First-principles data

Within GGA-PBEsol, LuAgO2 [P6_3/mmc, No. 194] (strained +3.38% in shear between [0001] and [1-100]) is found to have a theoretical minimum vertical band gap of 2.354 eV.